Calculated properties

1. amorphous InGaZnO4, O atom (bonded to 1 Ga and 3 Zn; 3.62 Å from the defect) at interstitial H (charge +1; as a hydroxyl; nearest metals In at 2.4 Å, In at 2.7 Å, Zn at 2.8 Å, Ga at 2.8 Å and In at 2.9 Å): LAK on r2SCAN geometries (remark: such values missed their lab check; a learned potential made the glass) quadrupole coupling C_Q of ¹⁷O -2.37 MHz